Compound & Space group & Method & ΔH$_{f}$ [eV per atom] & experimental value \\
\hline
tantalum nitride (TaN) & P$\bar{6}$2m & r2SCAN & -1.36 & TaN (hexagonal): formation enthalpy -251 kJ/mol, or -1.3 eV/atom (298 K) \\
CdSe$_{3}$Si & I$\bar{4}$2d & r2SCAN & -0.59 & - \\